hybrid DFT (HSE06) predicts that Ta on Si's site in diamond cubic Si (Fd-3m) (charge -1, spin 1, about Td symmetry, nucleus: Si with 4 Si at 2.35 to 2.36 Å, 7.72 Å from the atom with the most spin, mean of 12 alike) (remark: the isotropic part lacks core polarization) has a principal ²⁹Si hyperfine value (smallest in size) of -1.30 MHz, a principal ²⁹Si hyperfine value (middle in size) of -1.45 MHz and a principal ²⁹Si hyperfine value (largest in size) of -1.53 MHz.
hybrid DFT (HSE06) gives a vacancy–P defect pair (V_C–P_C) in 4H-SiC (P63mc, hexagonal) (4H polytype, charge +2, spin 1/2, on the quasi-cubic site of C and the quasi-cubic site of C, about C1 symmetry, nucleus: Si with 3 C at 1.87 to 1.91 Å and 1 Si at 2.63 Å, 3.31 Å from the atom with the most spin) (remark: the isotropic part lacks core polarization) a principal ²⁹Si hyperfine value (smallest in size) of -16.9 MHz, a principal ²⁹Si hyperfine value (middle in size) of -17.8 MHz and a principal ²⁹Si hyperfine value (largest in size) of -43.2 MHz.